crystal	space group	system	theory	EA [eV]	experiment
(11$\bar{2}$0) Al$_{3}$P$_{2}$As surface	#156	film 9.8 angstroms in thickness	DFT (r2SCAN)	4.64	-
ZrO2	P42/nmc	(100) surface, 10.8 Å film	HSE06@PBE	1.57	ZrO2 (phase not stated): electron affinity = 2.4 eV